Crystal, Symmetry, Case, Theory, Remark, Result, experiment
FeSi-type RuSi, P213, "Pt substituting for Si, 1 in 16", PET-OMAD-S (machine-learned potential), -, substitutional energy 3.0 eV, -
(100)-oriented Mg2 Pd1 surface, I4/mcm, thickness t = 12.6 Å, GGA-PBEsol, -, γ_surf 1.3 J/m², -
Ru1 Sn2 Zr6, P6̄2m, "neutral v(Sn), 27-atom host supercell, chemical potentials taken from the elemental phases", SOGGA, doubtful: it includes the strain energy of another functional's geometry, energy of formation 4.1 eV, -
Mo4 Ta1 W1, Cmmm, -, r²SCAN, -, volume 16 Å³ per atom, -
(112̄0)-oriented Ba1 K1 Sb1 surface, P6₃/mmc, thickness t = 8.9 Å, r²SCAN, -, γ_surf 0.5 J/m², -
Ag4 Cu1 Ir1 Ni6, Imm2, -, r²SCAN, doubtful, volume 13 Å³ per atom, -
Ge1 S1 Se3 Zr1, Cmc2₁, "Ta(Zr), 1 out of 6", r2SCAN+rVV10, -, substitutional energy 2.5 eV, -
La8 Sb5 Te1, I4̄, "neutral v(La) (site 1 of 2), 28-atom host supercell", LDA, -, electronic density of states near the Fermi level (within about 0.4 eV) 0.933 states/eV per atom, -
F8 Ga2 Ti1, C2/m, -, GGA-PBEsol, -, calculated band gap 2.1 eV, -
(110)-oriented Nb2 O7 Sr2 surface, C2/m, thickness t = 5.6 Å, HSE03, -, calculated minimum direct band gap 5.196 eV, "bulk Nb2 O7 Sr2 (layered perovskite, Cmc21): band gap 3.9 eV"
Bi1 Sb3 Y4, I4/mmm, -, r²SCAN, -, formation energy per atom -1.3 eV per atom, -
B4 U1 W1, Cmmm, "neutral v(W), 24-atom host supercell", GGA-PBEsol, -, mean outward displacement of first-shell atoms from the defect site -0.028 Å; maximum change in position of a host atom 0.118 Å, -
B2 Co1 Fe1, Amm2, "(100) biaxial strain ε_∥ = +2%, ordered-cell indexing", GGA-PBEsol, -, electronic density of states near the Fermi level (within about 0.4 eV) 0.735 states/eV per atom; degree of spin polarisation around E_F -21.11 %; largest single-site spin moment (m_max) 1.004 μ_B, -
(112̄0)-oriented Ba1 Cu1 Si1 surface, P6̄m2, thickness t = 6.2 Å, AM05, -, WF 2.2 eV, -
Ba2 La1 O6 Ta1, C2/m, "Pb(Ta), 1 out of 4", r²SCAN, -, total magnetic moment per cell 1 μ_B; largest single-site spin moment (m_max) 0.158 μ_B, -
(001)-oriented ullmannite-type IrBiSe surface, -, thickness t = 6.3 Å, HSE, -, calculated minimum direct band gap 0.857 eV, -
Ir1 Pt2 Ru3 Sn3 Ti3, Imm2, -, LDA, -, electronic density of states near the Fermi level (within about 0.4 eV) 0.430 states/eV per atom, -
Sc3As2, Pnma, "(010) surface, 3.9 Å film", r2SCAN+D3(BJ), doubtful: it includes the strain energy of another functional's geometry, γ_surf 1.7 J/m², -
Ag1 Br3 Mn1, C2/m, -, HSE, -, volume 29 Å³ per atom, -
B9 Pb1 Ru8, R3m, two solute atoms far from each other, MACE-MPA-0 (machine-learned potential), "doubtful: the cell, or its vacuum, may be too small for this result", energy of the pair relative to the two isolated defects 0.424 eV, -
Al3 Ge2 La3 Rh1, P6̄2m, -, r²SCAN, -, electronic density of states near the Fermi level (within about 0.2 eV) 0.330 states/eV per atom, -
Al5 Cu1 Hf1, P4/mmm, "neutral v(Hf), 28-atom host supercell", r²SCAN, -, mean outward displacement of first-shell atoms from the defect site -0.073 Å; maximum change in position of a host atom 0.083 Å, -
Ba1 Cd1 O1 Se1, P6₃mc, "neutral Cdᵢ, 32-atom host supercell, chemical potentials taken from the elemental phases", HSE, -, energy of formation 2.9 eV, -
I6 K1 La1 Na2, R3, -, r²SCAN, -, C44 5.76 GPa; isotropic Poisson ratio (VRH) 0.338; longitudinal acoustic velocity (polycrystalline average) 2.257 km s⁻¹; polycrystalline shear wave velocity 1.117 km s⁻¹; θ_D from the mean sound velocity 106.0 K, -
Ge1 Mn1 Na2 O4, Pc, "Sb(Mn), 1 out of 4", BEEF-vdW, -, total magnetic moment per cell 16 μ_B; largest single-site spin moment (m_max) 4.402 μ_B, -
As4 In2 Sr3, C2/m, -, HSE, -, shortest nearest-neighbor distance 2.584 Å, -
Rh5Ni, -, "(110) film, about 8 Å thick ({100} on the underlying cubic axes), with Co for the outermost Ni", r²SCAN, -, net magnetization 0.8 μB/atom, -
S1 Sb1 Te1, P1̄, -, PET-OMAD-S+D3(BJ) (machine-learned potential), -, modulus of rigidity (Hill average) 17.44 GPa; Young's modulus (Voigt–Reuss–Hill average) 45.73 GPa; isotropic Poisson ratio (VRH) 0.311; longitudinal acoustic velocity (polycrystalline average) 3.210 km s⁻¹; polycrystalline shear wave velocity 1.681 km s⁻¹; θ_D from the mean sound velocity 190.9 K, -
thortveitite-type Sc2Ge2O7, C2/m, "Te substituting for Ge, 1 in 6", MS1, doubtful: it includes the strain energy of another functional's geometry, substitutional energy 3.9 eV, -
Rb4IrO4, C2/m, "(010) surface, 9.7 Å film", HSE03, -, net magnetization 0.3 μB/atom, -
TiV4Mo3, P4/mmm, "neutral Ti vacancy, 32-atom cell, from the pure elements", r²SCAN, -, energy of formation 2.9 eV, -
Al4 Ga4 N7 O1, Cm, two solute atoms far from each other, GGA-PBEsol, doubtful, energy of the pair relative to the two isolated defects 0.157 eV, -